First-principles data

[SOGGA] PdAu₂Cu₄Sn₅ (space group No. 156), substitutional nickel on the copper site (Ni_Cu) (site 1 of 4), 1 in 12 (remark: doubtful: it includes the strain energy of another functional's geometry): substitution energy = -0.58 eV
[DFT-r2SCAN] AuSbTe₂ (space group No. 65), neutral tellurium-on-antimony antisite (Te_Sb), 32-atom cell: mean outward displacement of first-shell atoms from the defect site = 0.104 Å, largest displacement magnitude among host-lattice atoms = 0.150 Å
[DFT-HSE06] CsK2ScP2O8 (space group P-3m1): calculated maximum bandgap in the neighbourhood of the Fermi energy = 6.101 eV, calculated ε(lowest unoccupied) − ε(highest occupied) = 6.101 eV
[PET-MAD-S 1.6 (machine-learned potential)] In2Al (space group C2/c), (001) surface, 11.1 Å film (remark: doubtful): E_surf = 0.50 J/m^2
[DFT (LDA)] NaAlPH (space group No. 186), neutral phosphorus-site vacancy (V_P), 72-atom cell (remark: doubtful): total spin magnetic moment of the cell = 0.500 μ_B, maximum site-projected spin moment = 0.113 μ_B
[MS1] TaNi2Te3 (space group P21/m), sheet, 1 layer (remark: doubtful: it includes the strain energy of another functional's geometry): formation energy per atom = -0.36 eV/atom
[HISS] Hg₄ZnSe₂Te₃ (space group No. 160), (112̄0) slab, 8.9 Å film: calculated bandgap = 1.68 eV
[SevenNet-l3i5 (machine-learned potential)] WNi₂Cu (space group No. 123), (110) slab, 3.8 Å film: E_surf = 2.40 J/m^2
[DFT-HSE06] Fe2Ni5 (space group C2/c): net magnetization = 1.47 μ_B/atom
[DFT-PBEsol] IrCo₆Ni₅ (space group No. 71), (001) slab, 5.2 Å film: E_vac − EF = 4.85 eV
[r2SCAN+D3(BJ)-ATM] Ba₄PtAg₂ (space group No. 12): cell volume per atom = 39.1 A^3/atom
[DFT-r2SCAN] TaW₃Mo₄Ru₄Pt₄ (space group No. 71): ρ_calc = 15.93 g/cm3, average nearest-neighbor distance ⟨dNN⟩ = 2.737 Å, unit-cell edge length a = 7.824 Å, unit-cell parameter b = 7.829 Å, c lattice constant = 7.830 Å, average distance between W and its 12 nearest neighbours = 2.759 Å